| Compound | Case | Method | Remark | Result |
|---|---|---|---|---|
| aqueous [Ni(C6H4NO2)(H2O)4]⁺ | octahedral, triplet, ligand bound by 1 carboxyl O and 1 ring N; ligand, in any protonation state: picolinate | ωB97M-V/SMD//B3LYP-D4 with no outer waters | - | Ni IAO atomic charge 1.38 e; intrinsic atomic orbital charge on the picolinate ligand -0.74 e; ⟨q_IAO⟩ of the H₂O ligands 0.09 e; IAO charge on the most positive H 0.434 e; N_α − N_β on Ni 1.76 |
| Ni(C₂H₆O₂)(H₂O)₄²⁺ (aq) | octahedral, triplet, ligand bound by 2 alcohol OH, protonated at coordinated alcohol O ×2; ligand, in any protonation state: ethylene glycol | ωB97M-V/SMD//B3LYP-D4 with no outer waters | - | Ni IAO atomic charge 1.40 e; intrinsic atomic orbital charge on the ethylene glycol ligand 0.20 e; ⟨q_IAO⟩ of the H₂O ligands 0.10 e; IAO charge on the most positive H 0.437 e; N_α − N_β on Ni 1.78 |
| aqueous [Ni(C3H3NS)(H2O)5]²⁺ | octahedral, triplet, ligand bound by 1 ring N; ligand, in any protonation state: thiazole | ωB97M-V/SMD//B3LYP-D4 with no outer waters | - | Ni IAO atomic charge 1.40 e; intrinsic atomic orbital charge on the thiazole ligand 0.13 e; ⟨q_IAO⟩ of the H₂O ligands 0.09 e; IAO charge on the most positive H 0.434 e; N_α − N_β on Ni 1.77 |
| [Ni(NH₃)₃(OH)(H₂O)₂]⁺ in aqueous solution | octahedral structure, 2S + 1 = 3 | ωB97M-V/SMD//B3LYP-D4 with no outer waters | - | Ni IAO atomic charge 1.33 e; mean IAO partial charge per coordinated ammonia molecule 0.13 e; hydroxide ligand IAO charge -0.72 e; ⟨q_IAO⟩ of the H₂O ligands 0.00 e; IAO charge on the most positive H 0.417 e; N_α − N_β on Ni 1.73 |
| aqueous [Ni(HO₂)₂(H₂O)₄] complex | octahedral, triplet, ligand bound by 2 O, protonated at O ×2; ligand, in any protonation state: peroxide | ωB97M-V/SMD//B3LYP-D4 with no outer waters | - | Ni IAO atomic charge 1.36 e; average HO₂ ligand charge (IAO) -0.78 e; ⟨q_IAO⟩ of the H₂O ligands 0.05 e; IAO charge on the most positive H 0.428 e; N_α − N_β on Ni 1.75 |
| [Ni(OH)(H₂O)₅]⁺ in aqueous solution | octahedral structure, 2S + 1 = 3 | ωB97M-V/SMD//B3LYP-D4 with no outer waters | - | Ni IAO atomic charge 1.39 e; hydroxide ligand IAO charge -0.80 e; ⟨q_IAO⟩ of the H₂O ligands 0.08 e; IAO charge on the most positive H 0.432 e; N_α − N_β on Ni 1.77 |
| [Ni(HS)(H₂O)₅]⁺ in aqueous solution | octahedral, triplet; ligand, in any protonation state: sulfide | ωB97M-V/SMD//B3LYP-D4 with no outer waters | - | Ni IAO atomic charge 1.32 e; IAO-derived net charge of bound HS -0.73 e; ⟨q_IAO⟩ of the H₂O ligands 0.08 e; IAO charge on the most positive H 0.432 e; N_α − N_β on Ni 1.74 |
| [NiF₃(H₂O)₃]- (solvent: water) | octahedral structure, 2S + 1 = 3 | ωB97M-V/SMD//B3LYP-D4 with no outer waters | - | Ni IAO atomic charge 1.42 e; IAO charge per coordinated F (avg.) -0.85 e; ⟨q_IAO⟩ of the H₂O ligands 0.04 e; IAO charge on the most positive H 0.424 e; N_α − N_β on Ni 1.79 |
| [NiF₃(OH)(H₂O)₂]²⁻ dissolved in water | distorted octahedral, triplet | ωB97M-V/SMD//B3LYP-D4 with no outer waters | a species may have a lower form | Ni IAO atomic charge 1.42 e; IAO charge per coordinated F (avg.) -0.85 e; hydroxide ligand IAO charge -0.75 e; ⟨q_IAO⟩ of the H₂O ligands -0.06 e; IAO charge on the most positive H 0.405 e; N_α − N_β on Ni 1.79 |